DFT results

According to r2SCAN meta-GGA, AgZn2AlS4 in I-42m has a heat of formation of -0.93 eV/atom.
According to r2SCAN meta-GGA, ordered YTe0.5S0.5 in R3m, no. 160 has a net spin moment of 0.00 Bohr magnetons per atom.
According to r2SCAN+rVV10, ordered Sn0.5Ge0.5Se in Pmc21, no. 26 has a cell volume per atom of 25.3 Å³ per atom.
At the r2SCAN meta-GGA level, the (001) surface plane of MgCoGa in Cmcm, no. 63 shows a γ_surf of 1.30 J m⁻².
According to r2SCAN+U, ZrVF6 in Fm-3m, no. 225 has a heat of formation of -3.66 eV/atom.
At the r2SCAN meta-GGA level, the (001) surface plane of Sc2Pt in Pnma, no. 62 shows a γ_surf of 1.36 J m⁻².
At the r2SCAN meta-GGA level, perovskite CaRhO3 in Pnma shows a shear modulus G of 76 GPa and an elastic modulus (E) of 201 GPa.
At the r2SCAN meta-GGA level, MnFeCo2 in P4/mmm, no. 123 shows a heat of formation of -0.20 eV/atom.
At the r2SCAN meta-GGA level, the (101) surface plane of Hf2Ga in I4/mcm, no. 140 shows a γ_surf of 1.99 J m⁻².
At the r2SCAN meta-GGA level, the (100) surface plane of magnesium nitride in Pn-3m, no. 224 shows an ionization potential of 3.41 eV.
According to r2SCAN meta-GGA, the (101) surface plane of MnCoSi2 in P21, no. 4 has a vacuum work function of 4.80 eV.
At the r2SCAN meta-GGA level, the (201) surface plane of MgRh2P in Pnma, no. 62 shows a γ_surf of 1.37 J m⁻².
At the r2SCAN meta-GGA level, Fe5Ni2 in C2/m, no. 12 shows a heat of formation of -0.03 eV/atom.
At the the RPA on formation and cohesion (on r2SCAN's orbitals) level, SrPd2As2 in I4/mmm, no. 139 shows a RPA cohesive energy of 3.67 eV/atom and a RPA formation energy of -0.811 eV/atom.
At the the RPA on formation and cohesion (on r2SCAN's orbitals) level, Cs2LiGaF6 in P-3m1, no. 164 shows a RPA formation energy of -3.04 eV/atom.
According to the RPA on formation and cohesion (on r2SCAN's orbitals), SrCa2Ti2O7 in I4/mmm, no. 139 has a RPA cohesive energy of 5.93 eV/atom.